{"compound": "Si(110):Cl", "system": "reaction SiH4(g) + Cl* → H* + SiH3Cl(g) (exchange with a surface group; the two bonds swap partners) at a surface Si atom, 1.25 nm² surface cell", "method": "r2SCAN+rVV10", "remark": "includes the strain of a crowded layer", "H-Si distance at the transition state (a bond that the reaction forms) [Å]": 1.65, "Si-Cl distance at the transition state (a bond that the reaction forms) [Å]": 2.28, "H-Si distance at the transition state (a bond that the reaction breaks) [Å]": 1.84, "Si-Cl distance at the transition state (a bond that the reaction breaks) [Å]": 2.23, "lower bound on the transition state's imaginary frequency [cm-1]": 225}
{"compound": "rearranged OH-terminated amorphous InGaZnO4 after adsorption of 5.2 HF/nm²", "system": "removal of one surface atom as H2O(g), 1.16 nm² surface cell", "method": "r2SCAN+rVV10", "remark": "not checked against measurements; a rebuilt layer, which a real surface needn't reach; an upper bound; one patch of a glass that a learned potential made", "removal energy (at the easiest site found, with any ligands taken from the surface) [eV]": 1.15}
{"compound": "surface reaction CH3O(ads) → HCHO(ads) + H(ads) on the Mo/N-terminated (001) plane of β-Mo2N", "method": "rev-vdW-DF2", "C-H distance in the transition state (breaking bond) [Å]": 1.62, "magnitude of the transition state's imaginary frequency (rigid slab) [cm-1]": 763, "net Bader charge on the adsorbate in the transition state [e]": -0.82, "zero-point correction to the forward barrier [eV]": -0.15}
{"compound": "hydroxylated α-cristobalite SiO2(101) (single silanols, 4.9 OH/nm²)", "system": "Al atom (in C3H9Al; bonded to 3 C, and to O of the surface) of the adsorbed product of the step O-SiMe3* + Al2Me6 → O-Al2Me5* + SiMe4 (earlier: SiMe3(NMe2) binds at O-H and loses NMe2 as HNMe2), coverage = 0.61/nm2", "method": "r2SCAN+rVV10", "remark": "the product may have lower forms", "shortest bond length Al-C [Å]": 1.96, "longest bond length Al-C [Å]": 2.03, "bond length Al-O (to the surface) [Å]": 1.98, "height above the adsorbate-free surface's top heavy atom [Å]": 1.8}
{"compound": "α-AuSe", "space_group": "C2/m", "system": "r2SCAN structure, axes b < c < a", "method": "r2SCAN + Boltzmann transport with a constant mean free path", "remark": "this method missed its lab check; without dispersion, so weakly bound layers or chains may lie too far apart; a component's sign depends on the scattering that is assumed; the bands' parts of the mean Hall coefficient nearly cancel, so unequal scattering could change even its sign; so anisotropic that a polycrystal's value can lie far from the mean; numerically unsure, as it hardly conducts in one direction", "ordinary weak-field Hall coefficient at 295 K (negative if electron-like) (averaged over directions) [×10⁻¹⁰ m³/C]": -9.98}
{"compound": "Sr2Au6Zn3", "space_group": "R-3c", "system": "r2SCAN-relaxed structure", "method": "PBEsol + Boltzmann transport with a constant mean free path", "remark": "the same calculation in r2SCAN missed its lab check; the mean Hall coefficient's sign depends on the scattering that is assumed", "apparent carrier density from the size of the mean Hall coefficient at 295 K [×10²² cm⁻³]": 7.69, "Hall mobility at 295 K per nm of mean free path [cm²/(V s)]": 0.465}
{"compound": "freestanding HfO2 membrane with (100) faces and 6 cation layers, derived from the centrosymmetric Pbcn polymorph", "system": "Miller indices referred to a 4.9 × 5.7 × 5.2 Å cell, under +3% biaxial strain, clean surfaces", "method": "r2SCAN+rVV10", "remark": "not checked against measurements", "mean bond length in cation layer 1 (counted from the surface, mean of both faces) [Å]": 2.008, "mean bond length in cation layer 2 (counted from the surface, mean of both faces) [Å]": 2.089, "mean bond length in cation layer 3 (counted from the surface, mean of both faces) [Å]": 2.092}
{"compound": "interstitial oxygen near the interface between amorphous Al2O3 and the underlying amorphous InGaZnO4", "system": "3.9 Å into the amorphous InGaZnO4 from interface 1, bonded to 1 Ga + 2 O at charge +2, bonded to 1 Ga + 2 In at charge -2", "method": "HSE06 hybrid DFT", "remark": "one site in one model", "net spin moment (charge state -1) [μB]": 1, "length of the O atom's shortest bond, to In (charge state -1) [Å]": 2.096, "intrinsic atomic orbital (IAO) charge of the O atom (charge state -1) [e]": -0.48, "largest Hirshfeld spin of one atom, on O (charge state -1) [μB]": 0.82}
{"compound": "gaseous GeO(OH)2", "system": "name: dihydroxooxogermanium", "method": "ωB97X-D3(BJ)", "zero-point energy [eV]": 0.852, "lowest harmonic wavenumber [cm-1]": 235, "highest harmonic wavenumber [cm-1]": 3869}
{"compound": "(0001) surface of fluorinated α-Al2O3, 15.3 F atoms/nm²", "system": "reaction Al(hfac)2* + F* + Hhfac(g) → Al(hfac)3* + HF(g) at a top Al atom (originally bonded to 3 O and 3 F), 1.37 nm² surface cell", "method": "RPBE//r2SCAN+rVV10", "remark": "not checked against measurements", "reaction energy of the ligand's uptake [eV]": 0.37}
{"compound": "pristine (010) facet of β-phase Ga2O3", "system": "C atom (in C2H3O2; bonded to 3 H and C) of reacted acetic acid (split into C2H3O2 (on Ga) and H (on O)), coverage = 0.73/nm2", "method": "r2SCAN+rVV10", "remark": "the surface is metastable, as it has a lower form; other products may be lower", "bond length C-H [Å]": 1.09, "bond length C-C [Å]": 1.49, "height above the adsorbate-free surface's top heavy atom [Å]": 3.6}
{"compound": "La-doped polar orthorhombic Hf0.5Zr0.5O2 (Pca2₁) with La on 6.25% of cation sites and charge-compensating vacancies on 1.56% of O sites", "system": "film orientation (001), biaxial strain +2%, one Hf15Zr15La2O63 SQS, switching path: uniform, via Pbcm, oxygen through the cation planes", "method": "DFT-LDA", "remark": "the same calculation in r2SCAN+rVV10 missed its lab check; real films switch at far lower fields", "intrinsic coercive field from the path's steepest slope (forward) [MV/cm]": 15.8, "intrinsic coercive field from the path's steepest slope (backward) [MV/cm]": 15.3}